{"compound": "N vacancy in the near-interface region of SiO₂ on polar-face Al₀.₂₅Ga₀.₇₅N", "system": "3.9 Å into the Al0.25Ga0.75N from interface 1, the metal face, (0001), of Al0.25Ga0.75N against SiO2, at a site bonded to 2 Al + 2 Ga", "method": "r2SCAN", "remark": "one site in one model; includes a wider rearrangement of the stack; not converged with the cell's size; an unsure charge correction; the same calculation in HSE06 missed its lab check", "effective U for charge state +2 [eV]": -0.01}
{"compound": "electron-impact dissociative ionization of gaseous InCl₂(hfac) to neutral InCl₂ and a rearranged hfac⁺ cation, with 2 electrons leaving", "system": "hfac: hexafluoroacetylacetonato", "method": "ωB97M-V//ωB97X-D3(BJ)", "remark": "not checked against measurements", "thermochemical onset at 0 K [eV]": 13.77}
{"compound": "pseudomorphic Si0.5Ge0.5 on Si(001)", "system": "Si vacancy (charge -2; 2.0 Å into the Si from the interface; nearest its centre are Si at 1.0 Å, Si at 2.1 Å and Si at 2.1 Å) in a stack", "method": "PBEsol on HSE06 geometries", "remark": "atoms' shifts narrowly missed their lab check; one small model of the interface", "defect-induced Si 2p BE shift in the initial-state approximation (one atom, 1.0 Å from the defect center) [eV]": 0.40, "defect-induced Si 2p core-level binding energy shift (initial-state approximation, single atom at 2.1 Å from the defect centre, lower-valued of 2 groups there) [eV]": -0.55, "initial-state Si 2p core-electron binding energy shift (ΔCEBE) induced by the defect on one atom lying 2.1 Å from its centre, the higher in value of 2 classes at that radius [eV]": -0.43, "defect-induced Si 2p BE shift in the initial-state approximation (one atom, 2.2 Å from the defect center) [eV]": -0.51, "defect-induced Si 2p BE shift in the initial-state approximation (one atom, 3.4 Å from the defect center) [eV]": -0.36, "defect-induced Ge 2p BE shift in the initial-state approximation (one atom, 3.5 Å from the defect center) [eV]": -0.83}
{"compound": "Mo(N(CH3)2)4 adsorbed on Si-terminated tetragonal MoSi2(112) precovered with 6.1 Cl per nm²", "system": "1.65 nm² of surface per periodic cell", "method": "optB88-vdW//rev-vdW-DF2", "remark": "the same calculation in rev-vdW-DF2 missed its lab check on clean surfaces; the surface itself rearranges; includes a transfer of charge that depends on the cell, and is probably overstated; an adsorbed state may be short-lived; the search may have missed a lower arrangement of the layer; may include a further rebuilding of the surface; the clean surface was searched harder than the layer; it binds differently on the clean surface", "adsorption energy difference from the bare surface (positive if weaker) [eV]": 1.09}
{"compound": "amorphous SiO₂ capped with amorphous Al₂O₃", "system": "O atom (bonded to 3 Al at 1.83 to 1.86 Å; 2.4 Å from the defect's centre; 4.7 Å into the amorphous Al2O3 from the interface) at an O vacancy (charge 0; 3.7 Å into the amorphous Al2O3 from the interface) in a stack", "method": "PBEsol ΔSCF on HSE06 geometries", "remark": "atoms' shifts narrowly missed their lab check; one small model of the interface", "O 1s binding energy shift with respect to the same atom without the defect [eV]": 0.13, "initial-state O 1s binding energy shift relative to the same atom in the defect-free structure [eV]": 0.30, "O 1s chemical shift due to final-state effects, relative to the same atom in the defect-free system [eV]": -0.17}
{"compound": "Hf₀.₅Zr₀.₅O₂ (polar orthorhombic, No. 29) doped with Al on 6.25% of cation sites and F on 3.12% of anion sites", "system": "stress-free, Hf₁₅Zr₁₅Al₂O₆₂F₂ SQS supercell, one configuration", "method": "r2SCAN+rVV10", "mean BEC of Al [e]": 3.39, "mean BEC of Hf [e]": 5.19, "mean BEC of Zr [e]": 5.28, "mean BEC of O [e]": -2.59, "mean BEC of F [e]": -1.48}
{"compound": "rhombohedral AlLaO₃", "space_group": "R3̄c", "system": "zinc substituting for aluminum (ZnAl), lowest formation energy configuration for each q", "method": "HSE06", "remark": "rough, as the host's stress is far from linear; the supercell may bias an open shell's anisotropy; not checked against measurements", "minimum principal component of the elastic dipole tensor, charge state +1, Fermi level at the valence band maximum (positive for expansion) [eV]": 4.6, "intermediate principal value of the elastic dipole tensor (positive = expansive) for charge state +1, Fermi level at the VBM [eV]": 11.0, "largest eigenvalue of the defect force-dipole tensor at charge +1, with the Fermi level at the valence band edge (positive when the defect expands the lattice) [eV]": 13.1}
{"compound": "gas-phase ligand-exchange reaction ScCl₃ + BBr₃ → ScBrCl₂ + BBr₂Cl", "method": "CCSD(T)//ωB97X-D3(BJ)", "remark": "not checked against measurements", "298 K reaction enthalpy [kJ/mol]": -10.7}
{"compound": "Ni₂Si", "space_group": "Pnma", "system": "fluorine atoms randomly occupying nickel lattice sites, 9% of Ni sites, equivalent to 6.2 per 100 total lattice sites", "method": "r2SCAN on PBEsol geometries", "remark": "many defects may have changed form on relaxing", "g(EF), electronic density of states per atom at the Fermi level [states/(eV atom)]": 0.38}
{"compound": "F/AlN(0001) at θ = 0.75 F per surface Al", "system": "surface Al atom (bonded to F and 3 N; 1.7 Å below the adsorbate-free surface's top heavy atom) beside reacted SiH2Cl2 (split into ClH2Si (on Al and F) and Cl (on Al)), coverage 1.00 × 10¹⁴ cm⁻²", "method": "PBEsol ΔSCF on r2SCAN+rVV10 geometries", "remark": "its lab check passed, but had no case like this; the slab has an unscreened polarization field; the slab's own field lowers the top's lines by roughly 0.55 eV against the substrate's; its calibration, in a metal, may not carry over; other products may be lower", "binding energy Eb of the aluminum 2p3/2 level with respect to the vacuum level of the surface without adsorbates (calibrated to one measured line) [eV]": 79.56}
{"compound": "reaction Rh(CH2CHCH2)(CO)2* → Rh(CH2CHCH2)(CO)* + CO* on Si-terminated MnP-type RhSi(011) (axes b < a < c) precovered with 7.6 Cl per nm²", "system": "1.58 nm² of surface per periodic cell", "method": "RPBE//rev-vdW-DF2", "remark": "the layer rearranges into a higher form than its reference, and a lower one may exist; the reactant is unbound in this method, so this means little; the top lies below the separated reactants or products", "forward barrier Ea,fwd, referenced to the adsorbed reactant [eV]": -0.09}
{"compound": "third intermediate in the aqueous cleavage of the Si-O bond of Si(NH2)3-OSiH3 (a cluster model of silicon oxynitride) by HF with HCl", "system": "3 further explicit waters, etchant at 1 mol/L, its parts already together, associative path; at this point: adduct", "method": "B3LYP-D4/C-PCM", "Si–O(leaving group) distance [Å]": 1.746, "new-bond length d(Si–F) [Å]": 1.724, "entering group–reaction centre–leaving group bond angle [deg]": 91}
{"compound": "Re atom inserted into amorphous W₆₄B₂₀N₁₆", "system": "relaxed from the largest voids, site-averaged", "method": "PBEsol on r2SCAN geometries", "remark": "the same calculation in r2SCAN missed its lab check; a learned potential made the glass; other atoms move most in some hops; single hops understate the barrier to diffusion", "minimum migration energy for one hop [eV]": 2.27, "E_sol(TS) of the lowest-barrier hop, ref. bulk Re [eV]": 2.91}
{"compound": "Hf₀.₂₅Zr₀.₇₅O₂ with the monoclinic P21/c structure, Y acceptors on 12.5% of the cation sublattice, O-site vacancies (3.12%) providing charge compensation", "system": "stress-free, Zr₂₁Hf₇Y₄O₆₂ SQS supercell, one configuration", "method": "HSE06 on r2SCAN+rVV10 geometries", "remark": "not checked against measurements", "computed bandgap (counting any defect levels) [eV]": 5.13}
{"compound": "zinc-blende GaAs", "system": "silicon–vacancy defect pair (SiAs–VAs), overall spin moment 0 μB when the defect charge is +2, 1 μB when it is +1", "method": "HISS + one-dimensional multiphonon theory with HSE06 coupling", "remark": "one charge is never the lowest (negative U); from an extrapolated curve; such values missed their lab check badly, and real capture can be far faster", "hole capture cross-section σp at room temperature via direct multiphonon emission, defect charge q = +1 before capture [cm²]": 3.4e-16}
{"compound": "La-substituted polar orthorhombic ZrO₂ with La on 6.25% of cation sites and 1.56% of the O sites vacant to compensate it", "system": "(001) film, εxx = εyy = -3%, single SQS cell (Zr₃₀La₂O₆₃), lowest unconstrained switching pathway found, 32 f.u. switched", "method": "HSE06 on r2SCAN+rVV10 geometries", "remark": "not checked against measurements; the path passes a structure below both polar states", "energy barrier to polarisation reversal, ΔEb [meV per formula unit]": 27.1}
{"compound": "amorphous HfO₂ sandwiched between Ti₃AlC(001) electrodes", "system": "Al atom (bonded to 1 O at 1.85 Å and 6 Ti at 2.73 to 2.85 Å; bonded to the added O; 0.3 Å into the electrode from the electrode's outer plane) at interstitial O (1.2 Å outside the electrode's outer plane) in a stack", "method": "PBEsol ΔSCF on r2SCAN geometries", "remark": "atoms' shifts narrowly missed their lab check; one small model of the interface; includes a wider rearrangement of the stack; the stack's own moments are left out", "Fermi-level-referenced Al 2p binding energy (calibrated with one measured line) [eV]": 72.52}
{"compound": "conversion of [WO₃(OH)]⁻ and C₆H₆O into [WO₂(C₆H₅O)(OH)₂]⁻ in water", "system": "ligand, in any protonation state: phenolate", "method": "ωB97M-V/SMD//B3LYP-D4 with 12 explicit outer waters", "remark": "not checked against measurements, and ωB97M-V/SMD's mean absolute error on binding constants is 2.5 log units", "log K at 25 °C": -1.2, "standard reaction free energy ΔG° at 25 °C [kJ/mol]": 6.8}
{"compound": "bare Ru(0001)", "system": "ordered monolayer of the sulfonic acid C10H5F17O3S (R-SO3H → RSO3* + ½ H2, R = 1H,1H,2H,2H-perfluorodecyl), 2.65 molecules per nm², 1 per cell", "method": "optB88-vdW on rev-vdW-DF2 geometries", "remark": "this kind of calculation missed its lab check; such changes were mostly too negative; noisy by about 0.05 eV", "work function shift ΔΦ on coating [eV]": -0.75}
{"compound": "a-InGaO (In:Ga = 3:1)", "system": "O atom (neighbours In at 2.03 Å (which has 4 O), In at 2.18 Å (5 O), In at 2.20 Å (5 O); 2.93 Å from the defect) at an O vacancy (charge +1; the missing O was bonded to 2 In and 1 Ga; nearest metals Ga at 1.7 Å, In at 2.3 Å, In at 2.4 Å, In at 3.1 Å and Ga at 3.5 Å)", "method": "r2SCAN", "remark": "not checked against measurements; a learned potential made the glass; this form is never the stable one in HSE06", "¹⁷O isotropic hfcc [MHz]": -35.9, "¹⁷O hyperfine coupling Axx (smallest-magnitude principal value) [MHz]": -24.9, "intermediate-magnitude principal value of the ¹⁷O hyperfine tensor [MHz]": -25.6, "principal value of A(¹⁷O) with the largest magnitude [MHz]": -57.2}
{"compound": "aqueous-phase reaction of HF, aided by H₃O⁺, with the silicon nitride model compound Si(NH₂)₃-NHSi(OH)₃ to break the Si–N bond", "system": "associative reaction path, 1 M etchant as a preformed complex, 3 added explicit waters", "method": "r2SCAN-D4/SMD//B3LYP-D4", "remark": "this method missed its lab check; in ωB97M-V/SMD it lies below a neighboring minimum, so is no barrier from that side", "Gibbs free energy change at 25 °C from the separated reactants to transition state 4 (in which 2 H transfers occur) [kJ/mol]": -115.8, "G(TS6) − G(separated reactants), H transfer, 25 °C [kJ/mol]": -147.9}
{"compound": "alpha-quartz SiO₂", "space_group": "P3₂21", "system": "carbon–sulfur defect pair (CO–SO), charge +1, spin 1/2, about C1 symmetry, nucleus: O with 2 Si at 1.61 to 1.62 Å, 2.69 Å from the atom with the most spin", "method": "PBEsol on HSE06 geometries", "isotropic ¹⁷O HFCC [MHz]": -3.82, "anisotropic part b of the ¹⁷O hyperfine interaction (A∥ = a_iso + 2b) [MHz]": -5.32, "e²qQ/h for ¹⁷O [MHz]": -4.71, "local spin population from Voronoi analysis [electrons]": 0.031}
{"compound": "a single Ir adatom on Pd(100)", "method": "transition-state theory on r2SCAN+rVV10 with PBEsol's prefactor", "remark": "this method missed its lab check on barriers; the slab's magnetism may be an artefact", "per-path rate constant for hopping in the lowest-barrier direction at 25 °C [s⁻¹]": 3.8e-10, "per-path rate constant for hopping in the lowest-barrier direction at 100 °C [s⁻¹]": 9.2e-06, "per-path rate constant for hopping in the lowest-barrier direction at 250 °C [s⁻¹]": 0.93, "per-path rate constant for hopping in the lowest-barrier direction at 400 °C [s⁻¹]": 550}
{"compound": "(0001) face of beta-Si₃N₄ bearing 6.0 NH₂ and 6.0 NH species per square nanometre", "system": "C atom (in C5HF6O2, which has no bond to the surface; bonded to O and 2 C; one of 2 alike) of reacted hexafluoroacetylacetone (enol) (split into C5HF6O2 (with no bond to the surface) and H (on N)), coverage 0.67 × 10¹⁴ cm⁻²", "method": "r2SCAN ΔSCF on r2SCAN+rVV10 geometries", "remark": "not checked against measurements; other products may be lower", "initial-state part of the C 1s shift (relative to C bonded to O and 2 C in gaseous Hhfac, a mean over 2 such atoms) [eV]": -2.40}